Simulation summary

1. FrCdAs (space group P-6m2): PET-MAD-S 1.6 (machine-learned potential) compression modulus 27 GPa